Computed values

| compound | space group | system | method | remark | highest power factor over relaxation time (300 K) [×10¹⁰ W/(m K² s)] | highest power factor over relaxation time (600 K) [×10¹⁰ W/(m K² s)] | highest power factor over relaxation time (900 K) [×10¹⁰ W/(m K² s)] |
|---|---|---|---|---|---|---|---|
| Al2InSb3 | #9 | holes in the valence band | r2SCAN+SOC | The undoped crystal's own electrons and holes change the coefficient by 10 μV/K or more up to 10¹⁸ per cm³ at 900 K, and the second set's often at heavier doping and lower temperature too. Those values hang on the gap, and on giving electrons and holes the same relaxation time. r2SCAN usually makes a gap too narrow. HSE06 gives these bands a gap of 1.39 eV | 5.1 | 16 | 32 |